Relaxed structures from a DFT study of interstitial Li at the P core of the 90° Shockley partial in GaP (F-43m)

They can include metastable forms and reference structures, such as a clean host or a free molecule. Learned potentials proposed many of the starting structures, and made any amorphous part.

The host after the guest has left (288 Ga and 288 P atoms), relaxed in r2SCAN:
576
Lattice="18.8726 -18.9398 0.0166 21.1277 18.9398 -0.0294 0 0 15.4207" pbc="T T T"
P 19.596 -16.185 0.035
Ga 21.812 -15.381 0.029
P 15.05 -13.023 0.011
P 21.722 -13.018 0.016
Ga 17.285 -12.229 0.015
Ga 23.923 -12.188 0.005
P 17.269 -9.862 0.011
P 23.91 -9.837 0.003
Ga 19.503 -9.073 0.011
P 19.554 -6.708 0.011
P 26.157 -6.711 0.001
Ga 28.373 -5.959 0.011
Ga 8.264 -5.867 0.01
Ga 15.106 -5.903 0.004
Ga 21.785 -5.911 0.01
P 28.428 -3.595 0.004
P 8.177 -3.508 0.016
P 15.236 -3.543 0.001
P 21.922 -3.546 0.012
Ga 17.509 -2.76 0.009
Ga 3.651 -2.744 0.021
Ga 24.158 -2.749 0.01
P 17.84 -0.411 0.012
Ga 20.078 0.394 0.009
P 20.321 2.751 -0.002
P 13.793 2.885 -0.008
Ga 29.374 3.517 0.011
Ga 15.986 3.6 -0.002
Ga 22.556 3.558 -0.004
Ga 36.259 3.552 -0.015
P 16.059 5.942 -0.005
P 22.669 5.918 -0.008
P 29.404 5.899 -0.011
Ga 24.904 6.714 -0.008
P 11.656 9.062 -0.013
P 24.947 9.079 -0.011
Ga 13.877 9.787 -0.007
Ga 27.18 9.883 -0.009
P 13.865 12.127 0.005
P 27.162 12.249 -0.014
Ga 22.678 13.024 -0.017
P 22.566 15.387 -0.02
Ga 30.649 -2.931 0.115
P 3.245 -0.396 0.103
Ga 0.973 0.389 0.073
Ga 7.586 0.402 0.061
Ga 13.375 0.585 0.236
P 31.223 -0.634 0.495
Ga 11.152 0.589 1.298
P 33.247 -0.64 1.416
P 11.775 -3.426 1.791
Ga 33.785 -2.955 1.809
P 10.534 2.835 1.827
P 18.388 -13.038 1.946
P 25.027 -12.969 1.917
Ga 13.887 -12.265 1.939
Ga 20.616 -12.234 1.944
P 13.902 -9.875 1.934
P 20.604 -9.87 1.937
P 27.212 -9.84 1.916
Ga 16.147 -9.076 1.941
Ga 22.824 -9.061 1.936
Ga 29.428 -9.111 1.929
Ga 9.429 -9.014 1.937
P 29.432 -6.769 1.938
P 16.201 -6.702 1.944
P 22.875 -6.701 1.936
P 9.448 -6.62 1.933
Ga 18.451 -5.917 1.941
Ga 25.096 -5.909 1.934
Ga 11.712 -5.813 1.873
P 18.59 -3.551 1.946
P 4.825 -3.521 1.948
P 25.219 -3.546 1.941
Ga 14.128 -2.7 1.906
Ga 20.845 -2.748 1.94
P 21.181 -0.396 1.93
P 27.763 -0.413 1.939
Ga 23.464 0.404 1.908
P 4.055 2.77 1.93
P 17.026 2.754 1.924
P 23.679 2.763 1.913
Ga 19.239 3.548 1.924
Ga 25.943 3.539 1.909
Ga 32.741 3.494 1.859
Ga 6.226 3.623 1.895
Ga 12.698 3.671 1.898
P 19.348 5.907 1.914
P 26.033 5.913 1.911
P 32.755 5.879 1.879
P 12.747 5.999 1.92
Ga 14.965 6.707 1.923
Ga 21.566 6.71 1.917
Ga 28.281 6.708 1.925
Ga 8.354 6.758 1.875
P 14.979 9.048 1.927
P 21.609 9.072 1.909
P 28.32 9.092 1.916
Ga 17.193 9.796 1.89
Ga 23.831 9.877 1.913
P 17.174 12.138 1.854
P 23.811 12.242 1.909
Ga 19.357 12.969 1.894
Ga 26.038 13.055 1.917
P 19.255 15.329 1.875
Ga 21.429 16.16 1.911
P 16.238 -16.212 1.966
Ga 18.484 -15.4 1.965
Ga 31.654 -6.101 1.971
P 31.648 -3.778 2.023
Ga 27.442 -2.772 1.953
Ga 7.058 -2.675 1.981
P 14.627 -0.384 1.979
Ga 4.435 0.414 1.99
Ga 16.825 0.39 1.955
Ga 37.576 0.372 1.987
P 30.421 2.724 1.975
P 20.989 18.511 1.986
P 6.722 -0.321 2.106
Ga 29.952 0.405 2.169
P 11.305 -0.346 3.524
Ga 33.162 0.373 3.586
P 34.921 -3.755 3.71
Ga 26.139 -9.051 3.85
P 12.813 -6.635 3.833
Ga 10.757 -2.64 3.77
P 33.809 2.662 3.78
P 13.726 2.763 3.812
P 20.331 2.755 3.847
P 7.267 2.898 3.842
Ga 36.162 3.422 3.849
Ga 15.936 3.537 3.846
Ga 22.568 3.559 3.842
Ga 9.463 3.669 3.77
P 16.033 5.897 3.849
P 22.68 5.924 3.839
P 9.453 6.008 3.794
Ga 18.248 6.677 3.842
Ga 24.916 6.726 3.838
Ga 31.641 6.694 3.83
Ga 11.658 6.751 3.845
P 18.284 9.032 3.83
P 11.658 9.088 3.845
P 24.966 9.099 3.837
Ga 20.493 9.837 3.837
Ga 27.205 9.917 3.843
P 20.466 12.196 3.829
P 27.216 12.304 3.839
Ga 16.083 12.855 3.782
Ga 22.674 13.003 3.836
P 22.563 15.362 3.832
P 19.632 -16.18 3.876
Ga 21.841 -15.368 3.875
P 14.992 -13.117 3.869
P 21.737 -13.01 3.866
Ga 17.242 -12.279 3.87
Ga 23.945 -12.202 3.858
P 10.543 -9.853 3.861
P 17.252 -9.901 3.863
P 23.927 -9.842 3.859
Ga 19.49 -9.092 3.863
Ga 12.782 -9.029 3.851
P 19.553 -6.723 3.861
P 26.179 -6.693 3.86
Ga 15.081 -5.878 3.867
Ga 21.784 -5.912 3.861
Ga 28.397 -5.932 3.869
Ga 8.335 -5.761 3.867
P 28.49 -3.568 3.882
P 15.183 -3.508 3.876
P 21.93 -3.548 3.863
P 8.358 -3.348 3.875
Ga 3.639 -2.76 3.866
Ga 30.703 -2.816 3.937
Ga 17.476 -2.745 3.866
Ga 24.165 -2.742 3.87
P 3.288 -0.403 3.869
P 17.822 -0.397 3.913
P 24.495 -0.388 3.875
Ga 1.06 0.4 3.861
Ga 13.518 0.384 3.889
Ga 20.076 0.397 3.866
Ga 26.75 0.42 3.901
P 27.027 2.77 3.871
Ga 29.307 3.537 3.912
P 29.385 5.91 3.874
Ga 13.88 9.794 3.865
P 13.878 12.129 3.883
Ga 18.205 16.017 3.851
P 36.615 -0.603 4.111
P 31.008 -0.452 4.083
Ga 7.719 0.591 4.102
P 34.594 -0.621 5.129
Ga 9.939 0.583 5.165
Ga 33.985 -2.906 5.647
P 10.504 2.832 5.68
Ga 12.708 3.577 5.746
Ga 8.369 6.762 5.735
P 17.174 12.148 5.74
P 16.277 -16.238 5.787
Ga 18.499 -15.39 5.794
P 18.398 -13.031 5.794
P 25.035 -12.96 5.796
Ga 13.881 -12.263 5.785
Ga 20.624 -12.228 5.792
P 13.898 -9.877 5.773
P 20.607 -9.865 5.79
P 27.236 -9.824 5.772
Ga 16.144 -9.084 5.784
Ga 22.826 -9.055 5.782
Ga 29.452 -9.066 5.785
Ga 9.426 -9.018 5.789
P 16.201 -6.714 5.78
P 22.878 -6.694 5.787
P 29.484 -6.711 5.792
P 9.444 -6.625 5.793
Ga 31.699 -5.956 5.82
Ga 18.449 -5.925 5.784
Ga 25.1 -5.9 5.786
Ga 11.705 -5.816 5.778
P 18.585 -3.564 5.781
P 4.805 -3.546 5.786
P 25.231 -3.536 5.796
P 11.76 -3.425 5.779
Ga 20.833 -2.758 5.78
Ga 7.022 -2.689 5.785
Ga 14.084 -2.681 5.824
Ga 27.457 -2.748 5.811
P 21.143 -0.404 5.784
Ga 4.287 0.407 5.828
Ga 16.674 0.396 5.834
Ga 23.369 0.42 5.772
P 17.007 2.749 5.779
P 4.053 2.776 5.79
P 23.649 2.774 5.78
Ga 19.234 3.535 5.772
Ga 32.746 3.48 5.751
Ga 6.233 3.628 5.79
Ga 25.9 3.58 5.789
P 12.739 5.934 5.756
P 19.346 5.899 5.77
P 26.014 5.941 5.779
P 32.756 5.869 5.763
Ga 14.952 6.685 5.778
Ga 21.566 6.699 5.769
Ga 28.264 6.725 5.797
P 14.977 9.034 5.788
P 21.607 9.061 5.766
P 28.312 9.103 5.779
Ga 17.189 9.8 5.76
Ga 23.83 9.863 5.767
P 23.805 12.226 5.763
Ga 19.375 12.946 5.777
Ga 26.029 13.036 5.763
P 19.29 15.295 5.792
Ga 21.466 16.149 5.774
P 21.212 18.518 5.796
P 31.758 -3.581 5.864
P 6.475 -0.375 5.86
P 27.848 -0.398 5.861
P 14.378 -0.329 5.944
Ga 37.87 0.357 5.865
P 30.435 2.737 5.88
Ga 30.149 0.397 6.079
P 9.787 -0.368 7.372
Ga 34.641 0.37 7.36
Ga 10.404 -2.661 7.618
P 34.029 2.676 7.601
Ga 9.48 3.64 7.624
P 19.625 -16.179 7.728
Ga 21.831 -15.371 7.728
P 15.042 -13.037 7.711
P 21.736 -13.009 7.72
Ga 17.279 -12.233 7.72
Ga 23.935 -12.179 7.711
P 10.538 -9.853 7.719
P 17.264 -9.867 7.716
P 23.92 -9.828 7.71
Ga 12.786 -9.059 7.703
Ga 19.498 -9.075 7.716
Ga 26.138 -9.055 7.698
P 12.837 -6.679 7.685
P 19.546 -6.712 7.716
P 26.174 -6.702 7.708
Ga 28.393 -5.953 7.718
Ga 8.262 -5.865 7.722
Ga 15.098 -5.909 7.709
Ga 21.776 -5.913 7.712
P 34.911 -3.688 7.651
P 21.902 -3.551 7.712
P 28.478 -3.595 7.727
P 8.176 -3.505 7.725
P 15.228 -3.547 7.707
Ga 3.674 -2.751 7.733
Ga 17.498 -2.764 7.711
Ga 24.129 -2.744 7.704
P 17.824 -0.415 7.712
P 24.408 -0.387 7.705
Ga 20.053 0.397 7.699
Ga 26.637 0.426 7.68
P 7.319 2.788 7.697
P 20.316 2.752 7.706
P 26.997 2.77 7.723
P 13.796 2.885 7.701
Ga 36.265 3.538 7.674
Ga 15.989 3.598 7.707
Ga 22.55 3.561 7.71
P 16.062 5.94 7.706
P 22.666 5.922 7.705
P 29.375 5.906 7.737
P 9.451 5.984 7.656
Ga 11.663 6.725 7.678
Ga 18.269 6.704 7.699
Ga 24.899 6.72 7.712
Ga 31.631 6.693 7.693
P 11.666 9.069 7.683
P 18.298 9.055 7.695
P 24.944 9.083 7.703
Ga 13.876 9.822 7.708
Ga 20.509 9.84 7.701
Ga 27.179 9.882 7.71
P 13.871 12.175 7.735
P 20.487 12.194 7.706
P 27.161 12.249 7.699
Ga 16.083 12.909 7.67
Ga 22.692 13.011 7.699
P 22.593 15.371 7.704
Ga 18.187 16.118 7.71
Ga 30.688 -2.873 7.845
P 36.814 -0.45 7.772
P 3.332 -0.395 7.805
Ga 1.103 0.404 7.78
Ga 7.586 0.403 7.765
Ga 29.284 3.53 7.791
Ga 13.378 0.584 7.944
P 31.152 -0.571 8.255
Ga 11.152 0.591 9.005
P 33.295 -0.581 9.059
P 11.773 -3.426 9.501
Ga 33.746 -2.893 9.517
P 10.535 2.837 9.536
P 16.301 -16.173 9.637
P 18.412 -13.012 9.646
P 25.029 -12.971 9.625
Ga 13.888 -12.266 9.638
Ga 20.632 -12.222 9.646
P 13.897 -9.877 9.636
P 20.607 -9.862 9.642
P 27.215 -9.848 9.621
Ga 16.145 -9.077 9.646
Ga 22.823 -9.064 9.64
Ga 29.439 -9.132 9.629
P 29.443 -6.797 9.632
P 22.861 -6.707 9.638
P 9.447 -6.619 9.645
Ga 18.442 -5.92 9.646
Ga 25.08 -5.928 9.632
Ga 11.71 -5.813 9.582
P 25.175 -3.567 9.628
Ga 20.818 -2.755 9.64
Ga 27.388 -2.803 9.632
Ga 14.126 -2.702 9.616
P 21.092 -0.398 9.647
P 27.629 -0.439 9.597
Ga 23.328 0.419 9.628
P 17.025 2.749 9.635
P 4.056 2.77 9.642
P 23.647 2.77 9.643
Ga 32.796 3.404 9.564
Ga 19.238 3.543 9.638
Ga 6.227 3.621 9.605
Ga 12.699 3.674 9.606
P 32.767 5.821 9.59
P 19.349 5.903 9.629
P 26.017 5.93 9.645
P 12.748 6.003 9.627
Ga 14.967 6.712 9.629
Ga 21.566 6.705 9.635
Ga 8.357 6.752 9.582
P 14.981 9.057 9.632
P 21.613 9.066 9.632
P 28.317 9.094 9.642
Ga 17.19 9.824 9.622
Ga 23.833 9.877 9.632
P 17.17 12.176 9.612
P 23.818 12.241 9.631
Ga 19.365 12.98 9.624
Ga 26.043 13.056 9.633
P 19.276 15.338 9.631
Ga 21.456 16.165 9.628
Ga 18.523 -15.368 9.653
Ga 9.427 -9.014 9.651
P 16.193 -6.704 9.65
Ga 31.64 -6.044 9.703
P 18.571 -3.556 9.652
P 4.834 -3.52 9.668
Ga 7.064 -2.673 9.695
P 14.626 -0.386 9.691
Ga 4.461 0.418 9.716
Ga 16.825 0.386 9.666
Ga 37.806 0.422 9.681
P 30.438 2.658 9.709
Ga 25.91 3.564 9.661
Ga 28.271 6.709 9.669
P 21.143 18.527 9.653
P 31.599 -3.703 9.8
P 6.741 -0.318 9.823
Ga 29.81 0.356 9.974
P 11.3 -0.342 11.236
Ga 34.321 0.382 11.259
P 12.813 -6.635 11.542
P 28.329 -3.764 11.543
P 34.839 -3.602 11.482
Ga 10.758 -2.637 11.483
P 36.611 -0.419 11.496
Ga 26.583 0.39 11.498
P 34.027 2.728 11.47
P 13.724 2.765 11.523
Ga 36.275 3.549 11.521
Ga 9.461 3.666 11.482
P 9.451 6.005 11.505
Ga 31.657 6.676 11.53
P 18.285 9.034 11.544
Ga 16.05 12.97 11.519
Ga 18.132 16.164 11.517
P 19.627 -16.173 11.587
Ga 21.836 -15.373 11.588
P 15.049 -13.028 11.565
P 21.73 -13.017 11.576
Ga 17.286 -12.233 11.572
Ga 23.935 -12.224 11.567
P 10.548 -9.864 11.565
P 17.27 -9.869 11.57
P 23.901 -9.872 11.566
Ga 19.502 -9.078 11.57
Ga 26.111 -9.106 11.554
Ga 12.785 -9.029 11.557
P 26.118 -6.766 11.56
P 19.549 -6.716 11.569
Ga 28.338 -6.084 11.556
Ga 15.082 -5.879 11.577
Ga 21.775 -5.917 11.565
Ga 8.337 -5.756 11.58
P 21.898 -3.557 11.564
P 15.181 -3.509 11.588
P 8.359 -3.344 11.592
Ga 3.645 -2.755 11.585
Ga 24.122 -2.761 11.556
Ga 17.474 -2.748 11.582
P 3.304 -0.398 11.597
P 17.806 -0.399 11.638
P 24.375 -0.402 11.557
Ga 1.081 0.41 11.591
Ga 13.516 0.385 11.602
Ga 20.052 0.395 11.604
P 27.042 2.728 11.58
P 20.321 2.751 11.568
P 7.262 2.897 11.556
Ga 15.935 3.534 11.556
Ga 29.37 3.475 11.644
Ga 22.553 3.562 11.569
P 16.032 5.895 11.555
P 22.675 5.925 11.562
P 29.402 5.868 11.598
Ga 11.659 6.748 11.555
Ga 18.246 6.677 11.554
Ga 24.907 6.736 11.565
P 11.659 9.083 11.557
P 24.965 9.107 11.559
Ga 13.883 9.798 11.566
Ga 20.493 9.842 11.554
Ga 27.203 9.926 11.56
P 13.875 12.136 11.586
P 20.47 12.202 11.551
P 27.218 12.311 11.556
Ga 22.677 13.011 11.553
P 22.57 15.37 11.555
Ga 30.45 -2.922 11.732
Ga 7.711 0.592 11.829
P 29.863 -0.617 12.246
Ga 9.934 0.582 12.885
P 27.829 -0.591 13.238
P 33.428 -0.456 13.235
Ga 33.735 -2.826 13.398
P 10.502 2.832 13.393
Ga 32.889 3.547 13.445
Ga 8.356 6.739 13.449
P 17.159 12.173 13.434
P 19.241 15.362 13.449
P 16.27 -16.18 13.498
Ga 18.501 -15.384 13.512
P 18.4 -13.023 13.506
P 25.021 -12.975 13.51
Ga 13.93 -12.218 13.493
Ga 20.623 -12.232 13.505
P 20.598 -9.871 13.501
P 27.211 -9.855 13.484
P 13.919 -9.844 13.485
Ga 16.163 -9.064 13.498
Ga 22.813 -9.075 13.493
Ga 29.428 -9.114 13.503
Ga 9.43 -9.017 13.491
P 29.428 -6.776 13.506
P 16.211 -6.699 13.493
P 22.849 -6.719 13.496
P 9.448 -6.624 13.501
Ga 31.641 -6.058 13.522
Ga 25.066 -5.954 13.491
Ga 18.458 -5.918 13.499
Ga 11.709 -5.816 13.489
P 18.592 -3.558 13.498
P 25.142 -3.599 13.492
P 4.803 -3.54 13.505
P 11.762 -3.425 13.491
Ga 27.352 -2.9 13.457
Ga 20.841 -2.757 13.502
Ga 7.02 -2.684 13.503
Ga 14.086 -2.681 13.538
P 21.154 -0.404 13.514
Ga 23.383 0.416 13.506
Ga 37.715 0.403 13.456
P 17.002 2.749 13.493
P 4.038 2.772 13.51
P 23.659 2.77 13.493
Ga 19.228 3.532 13.489
Ga 6.222 3.617 13.506
Ga 12.706 3.578 13.459
Ga 25.917 3.562 13.479
P 12.735 5.935 13.471
P 19.344 5.894 13.48
P 26.023 5.929 13.486
P 32.822 5.915 13.455
Ga 14.951 6.681 13.483
Ga 21.561 6.701 13.484
Ga 28.272 6.722 13.495
P 14.976 9.027 13.487
P 21.608 9.063 13.478
P 28.317 9.101 13.484
Ga 17.181 9.816 13.46
Ga 23.827 9.871 13.482
P 23.805 12.234 13.479
Ga 19.349 12.996 13.464
Ga 26.028 13.043 13.477
Ga 21.431 16.174 13.469
P 21.099 18.536 13.472
P 31.617 -3.719 13.566
P 6.46 -0.372 13.591
Ga 4.265 0.404 13.567
Ga 16.671 0.396 13.558
P 30.656 2.711 13.567
P 14.376 -0.328 13.659
Ga 31.288 0.411 13.766
P 9.786 -0.371 15.089
Ga 34.5 0.402 15.148
P 34.852 -3.671 15.3
Ga 10.405 -2.663 15.33
Ga 9.478 3.638 15.338
P 10.547 -9.838 15.42
Ga 12.797 -9.051 15.417
Ga 26.127 -9.065 15.411
P 12.844 -6.673 15.399
P 24.567 -0.4 15.367
P 36.68 -0.445 15.4
Ga 26.868 0.405 15.35
P 34.028 2.73 15.37
P 7.317 2.785 15.411
P 27.083 2.755 15.376
P 9.446 5.979 15.372
Ga 11.657 6.721 15.397
Ga 18.267 6.701 15.401
Ga 31.65 6.715 15.378
P 18.297 9.049 15.385
Ga 20.501 9.854 15.399
P 20.472 12.214 15.388
Ga 16.056 12.917 15.356
Ga 18.127 16.128 15.374
